CsMnFeCl6 (P312) / r²SCAN+U+rVV10 / quadrupole coupling size (Cl) 17.2 MHz / highest NQR line (Cl) 9.65 MHz
C8H6BrCl3O (No. 2) / r²SCAN+rVV10 / quadrupole coupling size (Br) 545 MHz / highest NQR line (Br) 272 MHz
Sr3LaBiCu2HgO10 (No. 1) / r²SCAN+U / quadrupole coupling size (Bi) 441 MHz / highest NQR line (Bi) 71.5 MHz
CsNiPuS3 (No. 63) / r²SCAN+rVV10 / quadrupole coupling size (Ni) 43.1 MHz / highest NQR line (Ni) 21.9 MHz
ScCoIr (No. 74) / r²SCAN / quadrupole coupling size (Co) 45.0 MHz / highest NQR line (Co) 9.10 MHz
Sr2Pd6GeBi (C2/m) / r²SCAN / quadrupole coupling size (Ge) 58.3 MHz / highest NQR line (Ge) 9.56 MHz / field gradient Vzz (Bi) 22.9 ×10²¹ V/m² / field gradient's asymmetry (Bi) 0.01 / quadrupole coupling size (Bi) 234 MHz / highest NQR line (Bi) 39.0 MHz
TiTa2W3 (No. 123) / r²SCAN / quadrupole coupling size (Ta) 78.0 MHz / highest NQR line (Ta) 16.7 MHz
Ca8Pd2Al (No. 12) / r²SCAN / quadrupole coupling size (Al) 1.43 MHz / highest NQR line (Al) 0.397 MHz
MgGa2VO6 (No. 1) / r²SCAN+U / quadrupole coupling size (V) 7.83 MHz / highest NQR line (V) 1.67 MHz
Ba3Pt4Zn2In2 (P-3m1) / r²SCAN / quadrupole coupling size (In) 98.7 MHz / highest NQR line (In) 16.5 MHz
ScHfRh (No. 129) / r²SCAN / quadrupole coupling size (Hf) 651 MHz / highest NQR line (Hf) 140 MHz / field gradient Vzz (Rh) -0.73 ×10²¹ V/m² / field gradient's asymmetry (Rh) 0.00
Nb2VSn (P42/mmc) / r²SCAN / quadrupole coupling size (V) 0.546 MHz / highest NQR line (V) 0.117 MHz / field gradient Vzz (Sn) 4.14 ×10²¹ V/m² / field gradient's asymmetry (Sn) 0.65
Ba3Cu2Zn2As4 (No. 164) / r²SCAN+rVV10 / quadrupole coupling size (Zn) 0.252 MHz / highest NQR line (Zn) 0.076 MHz
SrCu2Zn2 (No. 139) / r²SCAN / quadrupole coupling size (Cu) 12.8 MHz / highest NQR line (Cu) 6.42 MHz / field gradient Vzz (Zn) 1.43 ×10²¹ V/m² / field gradient's asymmetry (Zn) 0.00 / quadrupole coupling size (Zn) 4.23 MHz / highest NQR line (Zn) 1.27 MHz
V2MnGe (No. 40) / r²SCAN / quadrupole coupling size (Ge) 12.8 MHz / highest NQR line (Ge) 2.00 MHz
BaSr2Ga2Ge2 (No. 71) / r²SCAN / quadrupole coupling size (Sr) 0.915 MHz / highest NQR line (Sr) 0.152 MHz / field gradient Vzz (Ga) -1.67 ×10²¹ V/m² / field gradient's asymmetry (Ga) 0.21 / quadrupole coupling size (Ga) 6.89 MHz / highest NQR line (Ga) 3.47 MHz